DFT results

At the r2SCAN meta-GGA level, a neutral Ir monovacancy in CsCl-type IrSc (32-atom cell) shows a mean outward shift of the defect site's first shell of neighbours of -0.054 Å and a largest shift of a host atom of 0.054 Å.
At the r2SCAN meta-GGA level, substitutional Mo on the vanadium site in Ru$_{2}$VSi [P4/mmm] (1 in 8) (remark: doubtful) shows a density of states within about 0.4 eV of the Fermi level of 0.638 states/eV per atom, a spin polarisation near the Fermi level of 52.01 %, a net spin moment of the cell of 5.227 μB and a largest spin moment on one atom of 1.306 μB.
At the DFT (PBEsol) level, Sc$_{4}$InTl$_{3}$O$_{8}$ [Pm] shows a mean electron effective mass of 0.52 m_e.
At the HSE06 hybrid DFT level, substitutional Pt on the Co site in NiCoZr$_{2}$Sb$_{2}$ [Fdd2] (1 in 4) shows a density of states within about 0.4 eV of the Fermi level of 0.379 states/eV per atom.